Calculated properties

r²SCAN gives ScN$_{6}$ in P6$_{3}$/m a magnetic moment per atom of 0.00 μB/atom. r²SCAN predicts that ScHfTcPt in F$\bar{4}$3m has an electrical resistivity due to phonon scattering at 300 K in the direction of highest conductivity, calculated with r²SCAN of 9.01 μΩ·cm, a r2SCAN electrical resistivity anisotropy ratio (max/min) of 1, an electrical resistivity due to phonon scattering at 77 K, calculated with Ziman's formula and the r2SCAN functional of 1.39 μΩ·cm, a r2SCAN relative temperature coefficient of the electron-phonon resistivity, d(ln ρ)/dT, at 300 K of 0.364 % per K, a τ$_{Drude}$ (300 K, r2SCAN) of 51.8 fs and an intraband plasma energy at the r2SCAN level of 3.24 eV.